{"compound": "Sc4Ag2CuAl", "space_group": "R-3m", "method": "r²SCAN+SOC", "volume per atom [Å3/atom]": 19.1}
{"compound": "Fe6 Ge3 Si1 W2", "space_group": "I4mm", "method": "GGA-PBEsol", "N(E) within ~0.4 eV of EF [states/eV per atom]": 0.665}